## amorphous SiO2 with 4.1 OH/nm², reaction [C4H7O2]* + Ru(tmm)(CO)3 → [C4H7O2]Ru(tmm)(CO)2* + CO (Ru(tmm)(CO)3 = tricarbonyl(trimethylenemethane)ruthenium) at a full inhibitor layer of butanoic acid (bound by nPrCOOH + OH* → C4H7O2* + H2O; 3.4 per nm²), 10 Pa gas pressure, 1.45 nm² cell
transition-state theory on r²SCAN+rVV10 results
remark: not checked against measurements; an unconfirmed saddle; one patch of a glass that a learned potential made; the slab has a lower form; with estimated vibrations
log10 of the net rate per site in s⁻¹ at 150 °C, ignoring competing reactions: -18.2
log10 of the net rate per site in s⁻¹ at 250 °C, ignoring competing reactions: -15.0
log10 of the net rate per site in s⁻¹ at 350 °C, ignoring competing reactions: -12.9